intermetallic AlZr2Ti [P4/mmm] by PBEsol → ΔHf -0.20 eV/atom
CdHg2SeTe2 [I-4m2] by r2SCAN → ΔHf -0.32 eV/atom
intermetallic LiZrRhSn [F-43m] by MS2 → ΔHf -0.83 eV/atom
cesium sodium lithium fluoride Cs2Na3LiF6 [C2] by LDA (remark: doubtful: it includes the strain energy of another functional's geometry) → ΔHf -2.89 eV/atom
hafnium tin sulfide HfSn3S8 [R-3m] by r2SCAN → ΔHf -0.80 eV/atom
ordered In0.5Ga0.5Sb0.25As0.75 [P4mm] by r2SCAN → ΔHf -0.01 eV/atom
TaNbCN [Imm2] by rMS-RPBEl → ΔHf -0.60 eV/atom
cesium lithium mercury telluride CsLiHgTe2 [Cmme] by PBEsol → ΔHf -0.74 eV/atom
Li6OTe2 [Fm-3m] by LAK (remark: doubtful: the cell isn't fully relaxed) → ΔHf -1.33 eV/atom
intermetallic LaIr2Al3 [P6/mmm] by PBEsol → ΔHf -0.74 eV/atom
ordered LiCdP0.5As0.5 [R3m] by HSE06 (remark: doubtful: it includes the strain energy of another functional's geometry) → ΔHf -0.55 eV/atom
tin silicide SnSi11 [P-4m2] by PET-OMat-S (machine-learned potential) → ΔHf 0.05 eV/atom